AgCu2MnS4 in I-42m was studied in r2SCAN, where its hyperbolic bandwidth equals 0.00 eV and its mean imaginary part of the interband dielectric function from 800 to 2500 nm equals 15.

orthorhombic Mo₂Nb₃Ru in Cmmm was studied in r2SCAN, where its avg. Bader vol. (Nb) equals 14.4 Å^3, its avg. Bader vol. (Mo) equals 17.9 Å^3 and its avg. Bader vol. (Ru) equals 19.4 Å^3.

cubic Ga₂Ni₆Y₃ in Im-3m was studied in r2SCAN, where its bulk modulus B equals 112 GPa.

BaZnGa6 in P4/mmm was studied in r2SCAN, where its ε2 at 3 eV excluding the intraband (Drude) term equals 20 and its ε2 at 5 eV excluding the intraband (Drude) term equals 5.0.

Within r2SCAN, H-type La2Si2O7 in P-1 is found to have an avg. Bader vol. (La) of 18.2 Å^3, an avg. Bader vol. (Si) of 2.8 Å^3 and an avg. Bader vol. (O) of 14.8 Å^3.

Within r2SCAN, rhombohedral Al₈Sc₃Y in R3m is found to have a hyperbolic bandwidth of 0.00 eV and a mean imaginary part of the interband dielectric function from 800 to 2500 nm of 28.

tetragonal MnRh₂Si in P4/mmm was studied in r2SCAN, where its 4d-projected local density of states at the Fermi level per eV per rhodium atom equals 0.21, its 3d-projected local density of states at the Fermi level per eV per manganese atom equals 0.097 and its 3p-projected local density of states at the Fermi level per eV per silicon atom equals 0.11.

orthorhombic La₃Ru₂Sn₇ in Cmmm was studied in r2SCAN, where its maximum ρλ over the transport axes equals 43.8 ×10⁻¹⁶ Ω m².